According to TASK, the nitrogen vacancy with an added hydrogen atom near the interface of SiO2 deposited on the polar faces of GaN (3.9 Å into the GaN from interface 1, the Ga face, (0001), of GaN against SiO2) (remark: one site in one model; the passivant doesn't stay bonded at the defect; the same calculation in HSE06 missed its lab check) has a (+2/0) charge transition level above the VBM of GaN of 1.69 eV.
According to HISS, an interface-adjacent H interstitial in the Si3N4/GaN(1-100) heterostructure (0.0 Å into the GaN from interface 2, bonded to 1 N at charge +1, bonded to 1 Si at charge -1) (remark: one site in one model; one charge is only metastable; the defect moves or rebonds away from this site; the H stays a proton, with its electrons on the stack's own atoms; its depth differs with its charge; the same calculation in HSE06 missed its lab check) has a (+1/0) charge transition level above the VBM of GaN of 4.47 eV.
At the HISS level, the V_N + 2H defect close to the Al2SiO5/GaN(0001) interface (1.5 Å into the GaN from interface 1, the Ga face, (0001), of GaN against Al2SiO5) (remark: one site in one model; a metastable level in HSE06; its depth differs with its charge; the same calculation in HSE06 missed its lab check) shows a (+1/0) charge transition level above the VBM of GaN of 3.71 eV and a (0/-1) charge transition level above the VBM of GaN of 3.49 eV.
At the HSE level, the V_O + 2H defect close to the Al2O3/GaN(0001) interface (2.7 Å into the amorphous Al2O3 from interface 1, the Ga face, (0001), of GaN against Al2O3) (remark: one site in one model; a metastable level; the passivant doesn't stay bonded at the defect; includes a wider rearrangement of the stack; the defect moves or rebonds away from this site; this method missed its lab check) shows a (+4/+3) charge transition level above the VBM of GaN of 2.48 eV.